First-principles data

MoSBr (F$\bar{4}$3m) by r²SCAN -> average Bader charge of Mo 1.21 e, average Bader charge of S -0.69 e, average Bader charge of Br -0.52 e
tantalum iron germanide (Ta$_{4}$Fe$_{7}$Ge$_{6}$) (Im$\bar{3}$m) by r²SCAN -> average Bader charge of Ta 1.20 e, average Bader charge of Fe -0.11 e, average Bader charge of Ge -0.67 e
potassium strontium platinum oxide (KSr$_{3}$PtO$_{6}$) (R$\bar{3}$c) by r²SCAN -> average Bader charge of K 0.78 e, average Bader charge of Sr 1.60 e, average Bader charge of Pt 1.61 e, average Bader charge of O -1.20 e
strontium lanthanum vanadium oxide (Sr$_{3}$LaV$_{2}$O$_{8}$) (Amm2) by r2SCAN+U -> average Bader charge of Sr 1.59 e, average Bader charge of La 2.09 e, average Bader charge of V 2.06 e, average Bader charge of O -1.37 e
BiMnSe$_{2}$Cl (C2/m) by r2SCAN+rVV10 -> average Bader charge of Bi 1.19 e, average Bader charge of Mn 1.27 e, average Bader charge of Se -0.85 e, average Bader charge of Cl -0.75 e
Sr$_{4}$Al$_{3}$Sn intermetallic (Pmm2) by r²SCAN -> average Bader charge of Sr 1.31 e, average Bader charge of Al -1.07 e, average Bader charge of Sn -2.03 e
BaWO$_{2}$F$_{4}$ (P2/c) by r²SCAN -> average Bader charge of Ba 1.77 e, average Bader charge of W 3.19 e, average Bader charge of O -0.99 e, average Bader charge of F -0.75 e
Ti$_{2}$NbBi intermetallic (P4/mmm) by r²SCAN -> average Bader charge of Ti 0.84 e, average Bader charge of Nb -0.35 e, average Bader charge of Bi -1.33 e
SbPO$_{4}$ (Pnma) by r2SCAN+rVV10 -> average Bader charge of Sb 2.12 e, average Bader charge of P 3.88 e, average Bader charge of O -1.50 e
Cr2RhIr5 (Amm2) by r²SCAN -> average Bader charge of Cr 1.10 e, average Bader charge of Rh -0.16 e, average Bader charge of Ir -0.41 e
CaHfBi$_{2}$ intermetallic (R3m) by r2SCAN+rVV10 -> average Bader charge of Ca 1.38 e, average Bader charge of Hf 1.54 e, average Bader charge of Bi -1.46 e
Sc$_{3}$Mg intermetallic (P4/mmm) by r²SCAN -> average Bader charge of Mg -0.73 e
Zr$_{5}$Sn$_{3}$ intermetallic (P6$_{3}$/mcm) by r²SCAN -> average Bader charge of Zr 1.06 e, average Bader charge of Sn -1.76 e
barium lanthanum zinc germanide (BaLaZn$_{2}$Ge$_{2}$) (P$\bar{3}$m1) by r²SCAN -> average Bader charge of Ba 1.25 e, average Bader charge of La 1.50 e, average Bader charge of Zn -0.22 e, average Bader charge of Ge -1.15 e
Cu$_{2}$HgI$_{2}$Cl$_{2}$ (P2) by r2SCAN+rVV10 -> average Bader charge of Cu 0.54 e, average Bader charge of Hg 0.56 e, average Bader charge of I -0.21 e, average Bader charge of Cl -0.61 e
Ca$_{2}$Cu$_{7}$Al$_{3}$ intermetallic (P2/m) by r²SCAN -> average Bader charge of Ca 1.38 e, average Bader charge of Cu -0.82 e, average Bader charge of Al 0.99 e